Task: estimate the r²SCAN ΔSCF result for an O atom (neighbours Ga at 1.90 Å (which has 5 O), Ga at 1.91 Å (5 O), In at 2.16 Å (6 O), In at 2.26 Å (6 O)) in amorphous InGaZnO4 (defect-free, quenched sample 8) (remark: not checked against measurements; a learned potential made the glass).
Answer: O 1s binding energy relative to the average for oxygen in the defect-free film 0.03 eV